According to MS1, triclinic AgCl6KOs (P1, no. 1) has a total spin magnetic moment of the cell of 6 μB and a max. atomic spin moment ms of 1.355 μB.